Simulation summary

monoclinic Sr$_{2}$V$_{3}$O$_{9}$ (Cc, No. 9), element: V by PBEsol+U+V (U and V by linear response) => maximum local magnetic moment (PBEsol+U+V) 0.73 μB
monoclinic CuMg$_{2}$V$_{2}$O$_{8}$ (P2$_{1}$/c, No. 14), element: Cu by PBEsol+U+V (U and V by linear response) => maximum local magnetic moment (PBEsol+U+V) 0.73 μB